| crystal | space group | method | result |
|---|---|---|---|
| Ge1 Y2 Zn5 | Cmcm | r2SCAN meta-GGA | 4p orbital population per Ge atom (occupied states) 3.7; Ge 4p-band center vs. E$_{F}$ (occupied states) -2.62 eV |
| monoclinic FeAsO$_{4}$ | - | r²SCAN+U | 3d orbital population per Fe atom (occupied states) 5.6; VBM-referenced center of mass of the occupied Fe 3d partial DOS -5.37 eV; 4s orbital population per As atom (occupied states) 0.5; VBM-referenced center of mass of the occupied As 4s partial DOS -8.83 eV; 4p orbital population per As atom (occupied states) 1.1; VBM-referenced center of mass of the occupied As 4p partial DOS -4.81 eV |
| Ba6RhPt2Ag | R3 | r2SCAN meta-GGA | 5p orbital population per Ba atom (occupied states) 6.0; Ba 5p-band center vs. E$_{F}$ (occupied states) -13.96 eV; 4d orbital population per Rh atom (occupied states) 9.1; Rh 4d-band center vs. E$_{F}$ (occupied states) -1.59 eV; 5d orbital population per Pt atom (occupied states) 9.5; Pt 5d-band center vs. E$_{F}$ (occupied states) -2.72 eV |
| AgAuSbTe3 | P21/m | r²SCAN+rVV10 | 4d orbital population per Ag atom (occupied states) 9.8; Ag 4d-band center vs. E$_{F}$ (occupied states) -4.49 eV; 5d orbital population per Au atom (occupied states) 9.6; Au 5d-band center vs. E$_{F}$ (occupied states) -4.60 eV; 5s orbital population per Sb atom (occupied states) 1.9; Sb 5s-band center vs. E$_{F}$ (occupied states) -9.01 eV |
| Cs1 Se5 Ti1 U1 | Pmma | r²SCAN+rVV10 | 5p orbital population per Cs atom (occupied states) 6.0; Cs 5p-band center vs. E$_{F}$ (occupied states) -8.29 eV; 6d orbital population per U atom (occupied states) 2.5; 5f orbital population per U atom (occupied states) 2.9; U 5f-band center vs. E$_{F}$ (occupied states) -0.79 eV; 3d orbital population per Ti atom (occupied states) 2.7 |
| In1 La1 Pt1 | P$\bar{6}$2m | r2SCAN meta-GGA | 5s orbital population per In atom (occupied states) 1.2; In 5s-band center vs. E$_{F}$ (occupied states) -5.62 eV; 5p orbital population per In atom (occupied states) 2.0; In 5p-band center vs. E$_{F}$ (occupied states) -2.47 eV |
| La3 Rh3 Zn1 | Cmcm | r2SCAN meta-GGA | 5d orbital population per La atom (occupied states) 2.2; La 5d-band center vs. E$_{F}$ (occupied states) -2.16 eV; 4f orbital population per La atom (occupied states) 0.2; La 4f-band center vs. E$_{F}$ (occupied states) -1.92 eV; 4d orbital population per Rh atom (occupied states) 8.4; Rh 4d-band center vs. E$_{F}$ (occupied states) -2.28 eV |
| Al1 Co1 Ir1 Y2 | Imm2 | r2SCAN meta-GGA | 4d orbital population per Y atom (occupied states) 2.1; Y 4d-band center vs. E$_{F}$ (occupied states) -2.37 eV; 3d orbital population per Co atom (occupied states) 7.9; Co 3d-band center vs. E$_{F}$ (occupied states) -1.84 eV; 5d orbital population per Ir atom (occupied states) 8.1; Ir 5d-band center vs. E$_{F}$ (occupied states) -2.90 eV |
| C2 Se1 Ti4 | Cmcm | r2SCAN meta-GGA | 3d orbital population per Ti atom (occupied states) 2.9; Ti 3d-band center vs. E$_{F}$ (occupied states) -2.66 eV; 2p orbital population per C atom (occupied states) 3.4; C 2p-band center vs. E$_{F}$ (occupied states) -3.61 eV; 4p orbital population per Se atom (occupied states) 4.5; Se 4p-band center vs. E$_{F}$ (occupied states) -5.85 eV |
| Y7IrBr12 | R-3 | r²SCAN+rVV10 | 4d orbital population per Y atom (occupied states) 1.8; VBM-referenced center of mass of the occupied Y 4d partial DOS -3.27 eV; 5d orbital population per Ir atom (occupied states) 7.7; VBM-referenced center of mass of the occupied Ir 5d partial DOS -3.02 eV; 4p orbital population per Br atom (occupied states) 5.4; VBM-referenced center of mass of the occupied Br 4p partial DOS -5.40 eV |
| Ba5 Sr24 | R3m | r2SCAN meta-GGA | 5p orbital population per Ba atom (occupied states) 6.0; Ba 5p-band center vs. E$_{F}$ (occupied states) -14.79 eV |
| Cd2 F8 Na1 Sr1 | Pmmm | r2SCAN meta-GGA | 4d orbital population per Cd atom (occupied states) 9.9; Cd 4d-band center vs. E$_{F}$ (occupied states) -4.90 eV; 2p orbital population per F atom (occupied states) 5.7; F 2p-band center vs. E$_{F}$ (occupied states) -1.45 eV |
| PtSi64 | R-3m | r2SCAN meta-GGA | 5d orbital population per Pt atom (occupied states) 9.1; VBM-referenced center of mass of the occupied Pt 5d partial DOS -4.19 eV; 3p orbital population per Si atom (occupied states) 2.8; VBM-referenced center of mass of the occupied Si 3p partial DOS -3.89 eV |
| Cl4 I1 Rb5 | C2/m | r²SCAN+rVV10 | 4p orbital population per Rb atom (occupied states) 6.0; VBM-referenced center of mass of the occupied Rb 4p partial DOS -9.28 eV; 5p orbital population per I atom (occupied states) 5.7; VBM-referenced center of mass of the occupied I 5p partial DOS -0.45 eV; 3p orbital population per Cl atom (occupied states) 5.8; VBM-referenced center of mass of the occupied Cl 3p partial DOS -1.37 eV |
| Ce1 S6 Sc2 Tl3 | C2/m | r²SCAN+rVV10 | 3d orbital population per Sc atom (occupied states) 1.6; 3p orbital population per S atom (occupied states) 4.7; VBM-referenced center of mass of the occupied S 3p partial DOS -3.52 eV |
| C1 O1 S2 Sc4 | P2/m | r2SCAN meta-GGA | 3p orbital population per S atom (occupied states) 4.8; S 3p-band center vs. E$_{F}$ (occupied states) -5.14 eV |